First-principles data

RPBE//rev-vdW-DF2 run on AlCl3* → AlCl2* + Cl* step on Al-terminated Al3Ta(110) at a CH3 precoverage of 8.6 nm⁻², surface cell area 1.4 nm² (remark: the layer has a lower arrangement that the search missed; any barrier to entering the layer is left out; no saddle was found on the path) finished: energy of the proposed path's top relative to the gas-phase reactant = 3.03 eV